DFT results

PBEsol run on tetragonal AuAg2Sn (space group I-4m2, no. 119) finished: lowest q = 0 optical phonon frequency ν_opt (minus sign if imaginary) = 80.02 cm^-1, ab-plane electron-phonon resistivity at 300 K = 9.075 micro-ohm cm, ρ_ph(300 K) along c = 14.54 micro-ohm cm, electron-phonon interaction constant lambda = 0.326, mean free path l_e of conduction electrons at 300 K = 14.53 nm
PBEsol+DMFT run on orthorhombic TaMoGe2Si2 (space group Amm2, no. 38) finished: largest persistent d-electron local moment in the paramagnet = 0.064 Bohr magnetons, largest instantaneous d-electron local moment = 1.728 Bohr magnetons, mass enhancement m*/m = 1.046
HSE06 run on monoclinic Ag2S3Mo3O16 (space group C2, no. 5) finished: calculated lowest direct bandgap = 3.347 eV
optB88-vdW run on rhombohedral Ge3Sn4 (space group R3m, no. 160) finished: average DOS within approximately ±0.4 eV of the Fermi level = 0.115 states/eV per atom